Computed values

## BaFeCoAs2 [I-4m2], Mo substituting for Fe, 1 in 5
DFT-PBEsol results
remark: doubtful: the average over energy may be far from the value at the Fermi level itself, and can even change the other way
density of states within about 0.4 eV of the Fermi level: 0.702 states/eV per atom

## Si₅C [No. 156], boron replacing carbon, 1 in every 4 substituted
DFT (r2SCAN) results
density of states within about 0.4 eV of the Fermi level: 0.103 states/eV per atom

## Cs2LiGaH4F2 [C2/m], Ti substituting for Ga, 1 in 4
hybrid DFT (HSE06) results
calculated widest gap near the Fermi level: 3.627 eV
calculated gap between filled and empty levels: 3.627 eV
net spin moment of the cell: 1 μB
largest spin moment on one atom: 0.834 μB

## V3Sb2 [R-3m]
DFT-PBEsol results
density of states within about 0.4 eV of the Fermi level: 0.809 states/eV per atom